DFT results

When a Pb_Te^× center (site 4 of 4) in kochkarite (PbBi4Te7) (36-atom supercell, elemental reference states) is calculated with PET-OMat-S (machine-learned potential) (remark: doubtful: it includes the strain energy of another functional's geometry), the formation energy is 1.80 eV.
When a V_Si^× center (site 2 of 4) in WMo3Si8 (C2/m) (36-atom supercell, elemental reference states) is calculated with GGA-PBEsol, the formation energy is 3.22 eV.
We ran SevenNet-0 (machine-learned potential) on a V_Sb^× center (next to 1 Se and 5 Te) in a sheet of BiSbSeTe2 (20-atom supercell, elemental reference states) and found that its formation energy is 1.07 eV.
We ran GGA-PBE on a neutral La vacancy in La2BiO2 (I4/mmm) (25-atom cell, from the pure elements) and found that its formation energy is 6.53 eV.
When a S_Te^× center in WSTe (P-6m2) (referenced to the elemental phases, 24 atoms per supercell, biaxial ε_∥ = -1.2% in (0001)) is calculated with MACE-MPA-0+D3(BJ) (machine-learned potential), the formation energy is -1.48 eV.
When a neutral C vacancy in 2H-SiC (P63mc) (36-atom cell, C-rich) is calculated with GGA-PBEsol, the formation energy is 4.54 eV.
We ran r2SCAN+rVV10 on a V_Al^× center (site 3 of 7) in Al7P6As (Cm) (42-atom supercell, elemental reference states) (remark: doubtful: it includes the strain energy of another functional's geometry) and found that its formation energy is 5.66 eV.
When a V_Ge^× center in Si3C2Ge (P2_1) (24-atom supercell, elemental reference states) is calculated with PET-OMat-S (machine-learned potential), the formation energy is 1.14 eV.
When a neutral N vacancy (next to 3 In and 3 Sc) in YSc2In2N5 (Cm) (30-atom cell, from the pure elements) is calculated with TPSS (remark: doubtful: it includes the strain energy of another functional's geometry), the formation energy is 2.34 eV.
We ran PET-OMat-S (machine-learned potential) on a C_i^× center in ZrTiSi4 (F222) (36-atom supercell, elemental reference states) and found that its formation energy is 2.04 eV.
We ran GGA-PBEsol on a V_O^× center (site 4 of 4) in Mg5Cd2O7 (C2/m) (42-atom supercell, elemental reference states) and found that its formation energy is 4.20 eV.
We ran GGA-PBEsol on a V_O^× center (next to 1 Ir and 2 Ti) in TiIrO4 (Cmmm) (24-atom supercell, elemental reference states) and found that its formation energy is 3.73 eV.
When a V_Sb^× center (site 4 of 4) in a sheet of Sb4AsTe4Br (20-atom supercell, elemental reference states) is calculated with r²SCAN (remark: doubtful: it includes the strain energy of another functional's geometry), the formation energy is 1.10 eV.
We ran GGA-PBEsol on a V_Fe^× center in cubic Laves phase HfFe2 (in the iron-rich limit, using a cell of 24 atoms) (remark: doubtful: it includes the strain energy of another functional's geometry) and found that its formation energy is 3.27 eV.
When a V_Al^× center in AlN (in the nitrogen-rich limit, using a cell of 36 atoms) is calculated with revTPSS (remark: doubtful: it includes the strain energy of another functional's geometry), the formation energy is 6.30 eV.
When a V_Ge^× center (next to 4 Si) in SnGe2Si7 (Cm) (30-atom supercell, elemental reference states) is calculated with SevenNet-l3i5 (machine-learned potential), the formation energy is 2.79 eV.